Simulation summary

Cl solute at the (11-22)[1-100] STGB in hcp Ru, sitting substitutionally on Ru positions, solute excess counted as 4.23 solute atoms per nm²
functional: DFT (r2SCAN)
shortest Cl-Ru distance: 2.31 Å
Bader charge of the Cl solute: -0.48 e
expansion normal to the boundary, relative to the clean one: 0.08 Å